| Formula | Symmetry | System | Theory | Result |
|---|---|---|---|---|
| MoV$_{4}$TiO$_{9}$ | P321 | - | DFT-HSE06 | volume 10.3 Å³/atom |
| NbZrGaO$_{6}$ | P321 | - | DFT-HSE06 | calculated least direct gap 4.78 eV |
| Se$_{2}$S$_{7}$ | C2 | - | r2SCAN+rVV10 | volume 29.8 Å³/atom |
| AuCsTe | Pmma | - | the study of doping limits (r2SCAN, against HSE06's band edges) | p-type doping limit above the valence-band top -0.04 eV; n-type doping limit below the conduction-band bottom 0.32 eV; lower doping limit -0.04 eV |
| WCa$_{2}$TeO$_{8}$ | Pnc2 | neutral vacancy on the oxygen sublattice, O-rich | DFT-r2SCAN | defect formation energy 2.39 eV |
| Be5Ge2Si3N10 | P21 | - | DFT-r2SCAN | shear modulus 177 GPa; Young's modulus 422 GPa |
| ZnMg$_{6}$Ca$_{2}$N$_{6}$ | P6$_{3}$/mmc | - | DFT-r2SCAN | density 3.13 g/cm³; energy above competing phases 37 meV/atom; cohesive energy 3.84 eV/atom |
| Mo$_{7}$Si$_{16}$PO$_{48}$ | P1 | - | r2SCAN+U | shear modulus 69 GPa; Young's modulus 173 GPa |